Simulation summary

Rh3W (P6_3/mmc) was studied in RPBE (remark: not checked against measurements), where its combined area of the spin-up and spin-down Fermi surfaces equals 29.3 Å⁻², its average carrier speed at the Fermi level equals 3.95 ×10⁵ m/s and its N(E_F) equals 0.848 states/(eV atom).
gaseous IrOF3⁺ (doublet, cation of: trifluorooxoiridium) was studied in ωB97X-D3(BJ), where its widest F–Ir–O angle equals 118 deg.
Within ωB97X-D3(BJ), W(CO)5 + CH3OH → WH(CH3O)(CO)5 (gas phase, oxidative addition) is found to have a Hirshfeld atomic charge q(W) in the product of 0.15 e.
Ge on Mo's site in 2H-MoSe2 (P63/mmc) was studied in r2SCAN+rVV10 with HSE06 band edges, where its zero-phonon line energy E_ZPL for capture of an electron by the defect with charge 0 equals 0.89 eV, its Franck-Condon shift d_FC for capture of an electron by a center of charge 0 equals 0.03 eV and its PL band width W(300 K) for electron capture by the 0 state equals 0.09 eV.
Tetrakis(dimethylamido)zirconium adsorbed on pristine Ru(0001) (1.01 nm² surface unit cell) was studied in r2SCAN+rVV10 (remark: crowded by its periodic images), where its minimum interatomic distance between Zr of the adsorbed molecule and Ru of the substrate surface equals 2.85 Å, its minimum interatomic distance between N of the adsorbed molecule and Ru of the substrate surface equals 2.22 Å, its maximum Zr-N bond elongation upon adsorption equals 5 % and its net charge of the adsorbed molecule by Bader charge analysis equals -0.02 e.
Within LAK on r2SCAN geometries, an O atom (bonded to 3 In at 2.03 to 2.10 Å) in amorphous 4:2:3 indium-gallium-zinc oxide (pristine structure from quench run 4) (remark: such values missed their lab check; a learned potential made the glass) is found to have a C_Q(¹⁷O) of 4.91 MHz.
Within r2SCAN+rVV10, wurtzite ZnO doped with 33.3% Mg on the cation sites ((0001) film, biaxial strain ε = -2%, one quasi-random cation arrangement in a Zn32Mg16O48 cell) (remark: not checked against measurements) is found to have a static dielectric constant perpendicular to c at fixed strain of 7.06 and a static dielectric constant parallel to c at constant strain, ε_∥^S of 7.74.
The etch step (*Ge)2(*SiH)GeH + HF(g) → (*Ge)2(*SiH)GeF + H2(g) (HF replacing H) on Si0.5Ge0.5(100)-2×1 capped with one H per dimer atom (surface unit cell of 1.22 nm²) was studied in transition-state theory on ωB97M-V//r2SCAN+rVV10 with a CCSD(T) cluster correction (remark: r2SCAN+rVV10 missed its lab check on barriers; a lower path may exist; one random arrangement of the alloy), where its log10 of the gas-surface reaction rate per open site in s⁻¹ at 1 Torr and 25 °C, gas phase as the initial state equals -23.5, its log10 of the gas-surface reaction rate per open site in s⁻¹ at 1 Torr and 250 °C, gas phase as the initial state equals -11.8, its log10 of the gas-surface reaction rate per open site in s⁻¹ at 1 Torr and 600 °C, gas phase as the initial state equals -5.5, its common logarithm of the elementary-step rate constant in s⁻¹ at 25 °C, referenced to the adsorbed state equals -17.3 and its common logarithm of the elementary-step rate constant in s⁻¹ at 250 °C, referenced to the adsorbed state equals -4.5.
Within r²SCAN, a pair made of a fluorine atom occupying an oxygen lattice site and a hydrogen interstitial defect in ordered Hf0.5Zr0.5O2 (Pc) (polar orthorhombic phase, Hf and Zr in alternate (001) planes, charge 0, at a 3-fold site of O, C1 symmetry, local vibrational mode: the 3rd highest of 3) is found to have a wave number within the harmonic approximation of 1066 1/cm and a harmonic vibrational frequency (96-site supercell, single k-point) of 1061 1/cm.
interstitial F in a-InGaZnO4 cooled at a rate of 270 K ps⁻¹ (fluoride site in the -1 state, F–cation distances 2.02 Å (Ga) and 2.32 Å (In), E_F at the CB edge, ref. ½F2) was studied in r²SCAN (remark: a learned potential made the glass; not checked against measurements; one site in one model), where its defect formation energy E^f[X^q] for q = -1 equals -3.14 eV.
Within B2GP-PLYP-D3(BJ)//ωB97X-D3(BJ), the gas-phase ion-pair formation e⁻ + Rh(acac)(CO) → Rh(CO)⁺ + acac⁻ + e⁻ (acac: acetylacetonato) (remark: not checked against measurements) is found to have a thermodynamic threshold (T = 0 K) of 8.66 eV.
Within transition-state theory on r2SCAN+rVV10, MoO2Cl2 adsorbed on a full inhibitor layer of trimethoxy(propyl)silane (bound by Si(nPr)(OMe)3 → SiC5H13O2* + CH2O* + ½ H2; 2.0 per nm²), less one molecule per cell, on bare Mo(110) (1.54 nm² cell, gas at 10 Pa) (remark: not checked against measurements; with estimated vibrations) is found to have a log10(θ) at adsorption-desorption equilibrium for the intact molecule, 400 °C, reactions ignored of 0.0.